Computed values

When Zr4W (space group I4/m) (on the lattice of Ta4W) is calculated with DFT-HSE06, the calculated electronic band gap is 0.00 eV. When KNa2P (space group R3m) is calculated with DFT-PBEsol, the formation enthalpy is -0.25 eV/atom. When NbCu2Al (space group P63/mmc) is calculated with DFT-r2SCAN, the ρ is 7.229 g/cc, the mean NN distance is 2.517 angstrom, the a-axis length is 4.086 angstrom, the c is 7.846 angstrom and the Nb-site bond length averaged over the 8 nearest neighbours is 2.669 angstrom. When Mn6ZnSiN2 (space group P4/mmm) is calculated with DFT-r2SCAN, the DOS near EF (about ±0.2 eV) is 0.444 states/eV per atom, the spin polarization P close to the Fermi level is -59.21 % and the largest atomic spin magnetic moment is 3.457 μB. We ran PET-OMat-S (machine-learned potential) on Y4PdAu2Zn (space group R-3m) (+1% uniaxial strain along [11-20]) and found that its strain energy per atom is 0.529 meV per atom and its uniaxial stress (+ tensile, − compressive) is 0.744 GPa. When Ca2Cu2Cr2TeS5 (space group Pm) is calculated with PET-OMat-S (machine-learned potential), the GH is 28.21 GPa, the E_Hill is 73.06 GPa, the ν_VRH is 0.295, the polycrystalline longitudinal sound velocity is 4.769 km/s, the transverse elastic wave velocity in the polycrystal is 2.573 km/s and the elastic-constant Debye temperature TD is 317.9 K. When Sc3Al2N5 (space group I-4m2) is calculated with PET-MAD-S 1.6 (machine-learned potential), the atomic volume is 12.7 Å³/atom. We ran DFT-HSE06 on LiFeI4 (space group P2/m) and found that its calculated electronic band gap is 0.91 eV.